DFT results

AMSET without the carriers' screening of phonons (r2SCAN's bands fitted to HSE06's, with spin-orbit coupling) predicts that ZrSnO3 (R3m) (temperature: 900, bands: hse06, carriers: holes, doping: 19) has a relative contribution of polar optical phonons to hole scattering in the pure crystal at 900 K of 79 %, an inverse hole lifetime due to polar phonons in the impurity-free crystal at 900 K of 681.9 per ps and an AMSET thermopower at 900 K for 10¹⁹ cm⁻³ hole doping of 576 μV/K. Boltzmann equation in the hybrid HSE06, with Ga's mass set to 27 gives cubic spinel zinc gallium oxide (temperature: 300, grain: 20, mass of: Ga, mass: 27.0) an off-diagonal share of the phonon thermal conductivity at 300 K in an HSE06 BTE calculation with the mass of one atomic species changed of 4.38 %, a proportion of heat-carrying phonon scattering due to 4-phonon interactions at 300 K (Peierls-Boltzmann equation, HSE06 hybrid functional, one element assigned a different mass) of 3.1 %, a Λ50% of κL accumulation (300 K, BTE, HSE06, one element's mass changed) of 102.3 nm, an a-axis lattice thermal conductivity at 300 K (BTE, HSE06, atomic mass of one element modified) of 23.63 W m⁻¹ K⁻¹, a b-axis lattice thermal conductivity κ_lat at 300 K with mass substitution on one element (HSE06, phonon BTE) of 23.63 W m⁻¹ K⁻¹ and a lattice thermal conductivity along the c axis at 300 K (BTE, HSE06) with the atomic mass of one element altered of 23.63 W m⁻¹ K⁻¹. r2SCAN+rVV10 gives the (10-11) Ba3AsP2 surface (P-62m) (remark: may be polar) a surface energy per unit area of 0.72 J/m2. RPBE against the same mixture relaxed again predicts that Sr2Rh12Si7 (P-6) (compare: mixture) has a RPBE energy relative to the mixture of competing phases of -4 meV/atom. r2SCAN, quasi-harmonic to first order gives DyIr6B4 (P6/mmm) a mean linear thermal expansion coefficient at 300 K from r2SCAN of 6.0 10⁻⁶/K, a mean linear CTE (300–1000 K, r2SCAN) of 6.87 10⁻⁶/K, a mode-averaged Grüneisen parameter at 300 K calculated with the r²SCAN functional of 1.80 and a (∂P/∂T)_V at 300 K (r2SCAN) of 4.41 MPa/K. r2SCAN meta-GGA predicts that the (331) Ni2InO4 surface (Fd-3m) has a surface energy per unit area of 1.40 J/m2. r2SCAN meta-GGA predicts that TaPd5 (Cmmm) has an a* minus b* in the CIE L*a*b* colour space of 5.7. r2SCAN with independent particles and G0W0's gap, at long wavelengths gives ordered Mg0.2Cd0.8Se (I-4) a zero-frequency birefringence at the independent-particle level of 0.001 and a zero-frequency IPA refractive index n(0) of 2.33. r2SCAN+rVV10 predicts that Ba2S3 (I4_1md) has a shear elastic modulus of 18 GPa and an E-modulus of 46 GPa. r2SCAN meta-GGA predicts that Sb10S3 (R-3m) has a width of the hyperbolic energy window of 0.00 eV, a chroma in the L*a*b* color space of 2, a L* colour parameter of 81, an a* (redness/greenness) of 1, a b* of -2 and a flat-surface absorptance averaged over the solar spectrum of 44 %. r2SCAN+rVV10 predicts that the (201) surface of SnBr2 (Pnma) has a surface energy per unit area of 0.19 J/m2. r2SCAN+rVV10 predicts that sodium aurate (Cmcm) has a shear elastic modulus of 19 GPa and an E-modulus of 52 GPa.